First-principles data

* ZrHfO4 [Pc, #7], V_O–V_O, polar orthorhombic phase, Hf and Zr in alternate (001) planes, charge -1, spin 1/2, on the O site with 2 Hf and 2 Zr at a mean 2.19 Å and the O site with 2 Hf and 2 Zr at a mean 2.19 Å, about C1 symmetry, nucleus: Zr with 5 O at 2.12 to 2.28 Å, with the most spin: DFT-HSE06 (remark: hardly checked against measurements for such a metal; this charge is never the stable one; much of the isotropic part may be the PAW potential's error; the isotropic part is numerically unsure by about 3 MHz; the orbital term is left out, and may be large; the isotropic part lacks core polarization) A(⁹¹Zr) principal value (smallest in magnitude) 27.2 MHz, zirconium-91 principal hyperfine coupling (intermediate in magnitude) 34.3 MHz, largest-magnitude principal value of the ⁹¹Zr hyperfine tensor 62.3 MHz
* monoclinic ZrO2, H_i–O_i, charge 0, spin 1/2, about C1 symmetry, nucleus: Zr with 7 O at 2.04 to 2.30 Å, 2.22 Å from the atom with the most spin: DFT-HSE06 (remark: this charge is never the stable one; the isotropic part is numerically unsure by about 3 MHz; the isotropic part lacks core polarization) A(⁹¹Zr) principal value (smallest in magnitude) 7.03 MHz, zirconium-91 principal hyperfine coupling (intermediate in magnitude) 7.51 MHz, largest-magnitude principal value of the ⁹¹Zr hyperfine tensor 8.77 MHz